Calculated properties

NdCo3Ga2 in P6/mmm | r²SCAN | atomic volume 15.3 Å^3/atom
Hf8FeZn2 in C2/m, monoclinic | r²SCAN | atomic volume 19.6 Å^3/atom
Ba8Nb7O24 in P3m1, trigonal | r²SCAN | atomic volume 14.5 Å^3/atom
MoCoRh2 in Cmcm, orthorhombic | r²SCAN | atomic volume 13.4 Å^3/atom
Fr6H5F in C2/m | r²SCAN+rVV10 | atomic volume 31.8 Å^3/atom
LaAuSnS in R-3m, rhombohedral | r²SCAN+rVV10 | atomic volume 26.7 Å^3/atom
La8Ir3Au3N in R-3m | r²SCAN | atomic volume 28.8 Å^3/atom
TaRu3 in Imm2 | r²SCAN | atomic volume 14.5 Å^3/atom
CaAgO2 in C2/m, monoclinic | r²SCAN | atomic volume 13.3 Å^3/atom
Rb2MnGeI6 in P1, triclinic | r²SCAN+U+rVV10 | atomic volume 42.3 Å^3/atom
BaAu4SnSb2 in P4/mmm, tetragonal | r²SCAN+rVV10 | atomic volume 25.0 Å^3/atom
Cs2RbCu2F7 in I4/mmm, tetragonal | r²SCAN+U | atomic volume 16.7 Å^3/atom